DFT results

- scheelite-type CaZnF4, fluorine-site vacancy (V_F), in the growth that favours it most: r2SCAN with HSE06 band edges energy of formation for net charge +1 with the electron chemical potential at the VBM -4.13 eV, energy of formation for net charge 0 with the electron chemical potential at the VBM 1.98 eV, energy of formation for net charge -1 with the electron chemical potential at the VBM 7.44 eV